Calculated properties

When a neutral Al vacancy (site 3 of 5) in Al5P4As (R3m) (70-atom cell) is calculated with PBE+D3(BJ) (remark: doubtful: the moment doesn't fit the electron count, so bands are partly filled on this k-mesh), the total spin moment m$_s$ of the cell is 2.872 Bohr magnetons and the maximum atom-resolved spin moment is 0.241 Bohr magnetons.
When Cl substituting for Se in In2SeS2 (Cc) (25% Cl) is calculated with DFT-PBEsol (remark: doubtful: the moment doesn't fit the electron count, so bands are partly filled on this k-mesh), the total spin moment m$_s$ of the cell is 0.778 Bohr magnetons and the maximum atom-resolved spin moment is 0.160 Bohr magnetons.
When a neutral O monovacancy (site 1 of 5) in monoclinic Mn$_2$SnMoO$_7$ (Cm) (33 atoms/cell) is calculated with rSCAN, the total spin moment m$_s$ of the cell is 28 Bohr magnetons and the maximum atom-resolved spin moment is 4.239 Bohr magnetons.
We ran PBEsol+U on neutral Cu in an interstitial position in tetragonal K$_2$NiO$_2$ (I4/mmm) (25-atom simulation cell, -1% equibiaxial strain parallel to (001)) and found that its total spin moment m$_s$ of the cell is 9 Bohr magnetons and its maximum atom-resolved spin moment is 1.417 Bohr magnetons.
We ran DFT-PBE on a neutral N monovacancy (site 6 of 6) in monoclinic Ga$_2$AlN$_3$ (Cm) (36 atoms/cell) (remark: doubtful: the moment doesn't fit the electron count, so bands are partly filled on this k-mesh) and found that its total spin moment m$_s$ of the cell is 0.639 Bohr magnetons and its maximum atom-resolved spin moment is 0.044 Bohr magnetons.
When Se substituting for I in Ca2PI (R-3m) (14.3% Se) is calculated with DFT-PBE (remark: doubtful), the total spin moment m$_s$ of the cell is 0.291 Bohr magnetons and the maximum atom-resolved spin moment is 0.017 Bohr magnetons.
We ran SCC-DFTB+LJ (tight binding) on a neutral C vacancy (site 1 of 2) in graphite (C) (P63/mmc) (under +3% of biaxial strain in the (0001) plane, 48-atom cell) (remark: doubtful: the moment doesn't fit the electron count, so bands are partly filled on this k-mesh) and found that its total spin moment m$_s$ of the cell is 2.249 Bohr magnetons and its maximum atom-resolved spin moment is 0.643 Bohr magnetons.
When a neutral Ca monovacancy in rock-salt CaTe (Fm$\bar{3}$m) (32 atoms/cell) is calculated with DFT-PBEsol (remark: doubtful), the total spin moment m$_s$ of the cell is 0.198 Bohr magnetons and the maximum atom-resolved spin moment is 0.012 Bohr magnetons.
We ran DFT-PBEsol on P incorporated on the S sublattice in pyrite FeS$_2$ (with 12.5% phosphorus) and found that its total spin moment m$_s$ of the cell is 1 Bohr magnetons and its maximum atom-resolved spin moment is 0.312 Bohr magnetons.
When Zn incorporated on the Al sublattice (site 2 of 3) in rhombohedral ordered In$_{0.5}$Al$_{1.5}$O$_3$ (R3) (1 in every 12 substituted) is calculated with DFT-PBEsol, the total spin moment m$_s$ of the cell is 1 Bohr magnetons and the maximum atom-resolved spin moment is 0.088 Bohr magnetons.
We ran DFT-PBEsol on N incorporated on the O sublattice in a sheet of MgTiO$_3$ (1 in every 18 substituted) and found that its total spin moment m$_s$ of the cell is 1 Bohr magnetons and its maximum atom-resolved spin moment is 0.553 Bohr magnetons.
We ran r2SCAN+D3(BJ) on a neutral S-on-Ga antisite (site 3 of 4) in trigonal ordered GaTe$_{0.25}$Se$_{0.5}$S$_{0.25}$ (P3m1) (32 atoms/cell) and found that its total spin moment m$_s$ of the cell is 0.963 Bohr magnetons and its maximum atom-resolved spin moment is 0.325 Bohr magnetons.
When a neutral W vacancy (next to 6 Se) in W2Se3Te (P3m1) (24-atom cell) is calculated with PBE+D3(BJ) (remark: doubtful: the moment doesn't fit the electron count, so bands are partly filled on this k-mesh), the total spin moment m$_s$ of the cell is 1.705 Bohr magnetons and the maximum atom-resolved spin moment is 0.230 Bohr magnetons.
We ran DFT-PBE on Ge incorporated on the Al sublattice in wurtzite AlAs (P6$_3$mc) (with 5.56% germanium) (remark: doubtful) and found that its total spin moment m$_s$ of the cell is 0.001 Bohr magnetons and its maximum atom-resolved spin moment is 0.000 Bohr magnetons.
When Pb incorporated on the Al sublattice in tetragonal SrLaAlO$_4$ (I4mm) (1 in every 5 substituted) is calculated with DFT-PBEsol, the total spin moment m$_s$ of the cell is 1 Bohr magnetons and the maximum atom-resolved spin moment is 0.172 Bohr magnetons.
We ran WC on F incorporated on the O sublattice (next to 1 Hf and 2 Zr) in tetragonal ordered Hf$_{0.5}$Zr$_{0.5}$O$_2$ (I$\bar{4}$m2) (with 25% fluorine) (remark: doubtful: the moment doesn't fit the electron count, so bands are partly filled on this k-mesh) and found that its total spin moment m$_s$ of the cell is 0.835 Bohr magnetons and its maximum atom-resolved spin moment is 0.399 Bohr magnetons.